Calculated properties

cubic La$_{4}$Re$_{6}$O$_{19}$ in I23, #197 by r2SCAN+rVV10 -> modulus of rigidity 71 GPa, Young's modulus of elasticity 181 GPa
Ca9In10Si12O48 in F222 by r2SCAN -> modulus of rigidity 63 GPa, Young's modulus of elasticity 164 GPa
orthorhombic CaNi$_{14}$FeO$_{16}$ in Cmmm, #65 by r2SCAN+U -> modulus of rigidity 104 GPa, Young's modulus of elasticity 265 GPa
Cs₂NaAsO₃ in P2₁3 by r2SCAN+rVV10 -> modulus of rigidity 6 GPa, Young's modulus of elasticity 18 GPa
tetragonal Cd$_{2}$SnGeN$_{4}$ in I$\bar{4}$2m, #121 by r2SCAN+rVV10 -> modulus of rigidity 58 GPa, Young's modulus of elasticity 155 GPa
triclinic PbAu$_{7}$TcSb$_{7}$F$_{48}$ in P1, #1 by r2SCAN+rVV10 -> modulus of rigidity 7 GPa, Young's modulus of elasticity 20 GPa
cubic TaMnCo$_{2}$ in Fm$\bar{3}$m, #225 by r2SCAN -> modulus of rigidity 102 GPa, Young's modulus of elasticity 263 GPa
rhombohedral Li$_{3}$In$_{3}$Rh$_{4}$F$_{24}$ in R$\bar{3}$, #148 by PBEsol -> modulus of rigidity 27 GPa, Young's modulus of elasticity 65 GPa
rhombohedral GaRh$_{3}$O$_{6}$ in R$\bar{3}$, #148 by r2SCAN -> modulus of rigidity 105 GPa, Young's modulus of elasticity 275 GPa
monoclinic C$_{3}$H$_{10}$PO$_{3}$N in P2$_{1}$, #4 by r2SCAN+rVV10 -> modulus of rigidity 9 GPa, Young's modulus of elasticity 23 GPa
SrLaBiTe in P4/mmm by r2SCAN+rVV10 -> modulus of rigidity 27 GPa, Young's modulus of elasticity 68 GPa
rhombohedral Ga$_{2}$GeSiTe$_{2}$ in R3m, #160 by r2SCAN+rVV10 -> modulus of rigidity 24 GPa, Young's modulus of elasticity 58 GPa
tetragonal LuMg$_{2}$Rh$_{2}$ in I4/mmm, #139 by r2SCAN -> modulus of rigidity 49 GPa, Young's modulus of elasticity 125 GPa
monoclinic TlGd$_{2}$CuO$_{4}$ in P2$_{1}$/m, #11 by r2SCAN+U+rVV10 -> modulus of rigidity 25 GPa, Young's modulus of elasticity 64 GPa
rhombohedral SrThB$_{4}$C$_{2}$ in R$\bar{3}$m, #166 by r2SCAN -> modulus of rigidity 98 GPa, Young's modulus of elasticity 235 GPa
MgPt3 in I4/mmm by r2SCAN+rVV10 -> modulus of rigidity 84 GPa, Young's modulus of elasticity 223 GPa